According to HSE06, BaSrPd<sub>2</sub>Pb<sub>6</sub> (Amm2) has a density of electronic states g(E) within roughly 0.4 eV on either side of the Fermi level of 0.338 states/eV per atom and an alloy formation enthalpy from the I4mm parent compounds SrPdPb<sub>3</sub> and BaPdPb<sub>3</sub> of 0.421 meV/atom.